HSE06@PBE run on HfZrSn2S8 (Pm) finished: calculated minimum direct band gap = 2.286 eV
WC run on half-Heusler PtTiGe finished: calculated minimum direct band gap = 1.883 eV